Computed values

InGaZnO<sub>4</sub> (space group P2/m), nitrogen-vacancy pair (N<sub>O</sub>–V<sub>Zn</sub>), Ga and Zn ordered in rows, charge -2, spin 1/2, on the O site with 2 Ga and 2 Zn at a mean 2.03 Å, about Cs symmetry, nucleus: O with 1 Zn at 2.13 Å and 3 In at 2.14 Å, 2.9 Å from the atom with the most spin
functional: HSE
principal ¹⁷O hyperfine value (smallest in size): -3.63 MHz
principal ¹⁷O hyperfine value (middle in size): -3.98 MHz
principal ¹⁷O hyperfine value (largest in size): -12.4 MHz
core-polarization part of the isotropic ¹⁷O hyperfine coupling: 1.96 MHz

rutile TiO<sub>2</sub> supercell (12 formula units) containing 1 oxygen vacancy and 1 Ca substituting for Ti, lowest arrangement found, stress-free, space group Pm, the ideal rutile cell's axes a ≤ b, single domain at 0 K and fixed strain
functional: r2SCAN+rVV10 with PBEsol's Born charges and ε∞
remark: this method missed its lab check; the rutile cell is partly reconstructed; the rutile cell can't hold a distortion that may lower it; a very soft mode makes the permittivity uncertain along one axis; functionals disagree on whether it's polar; the cell is polar, so this may be a frozen ferroelectric's response; undoped rutile TiO2 comes out much too soft
lowest principal static permittivity: 84.0
middle principal static permittivity: 129
highest principal static permittivity: 433

otherwise pristine Si(001)-2×1 surface except for one P atom located just underneath the site, reaction GeH3* → GeH2* + H* (decomposition of an adsorbed fragment; the group's H moves to a surface Si atom that is three or more bonds from its site, and its Ge atom bonds to a surface Si atom that is two bonds from its site) at the two atoms of one dimer (Si-GeH3 and Si-H), lateral cell area of 2.36 nm²
functional: transition-state theory on r2SCAN+rVV10
remark: this method missed its lab check on barriers; a bare dimer is flat rather than buckled in some state; its electronic state is in doubt
log10 of the rate constant of crossing the barrier in s⁻¹ (400 °C): 8.6
log10 of the rate constant of crossing the barrier in s⁻¹ (600 °C): 9.5
log10 of the rate constant of crossing the barrier in s⁻¹ (800 °C): 10.1
log10 of the rate constant of crossing the barrier in s⁻¹ (1000 °C): 10.6

Cu(111) with 1.1 F per nm² on its terrace, etch step *Cu + *F → CuF(g) (the Cu is an adatom, and takes F from the terrace), 0.88 nm² cell
functional: transition-state theory on RPBE//r2SCAN+rVV10
remark: not checked against measurements; the products lie above the transition state
log10 of the rate constant of crossing the barrier in s⁻¹ (25 °C): 11.1
log10 of the rate constant of crossing the barrier in s⁻¹ (250 °C): 11.9
log10 of the rate constant of crossing the barrier in s⁻¹ (600 °C): 12.3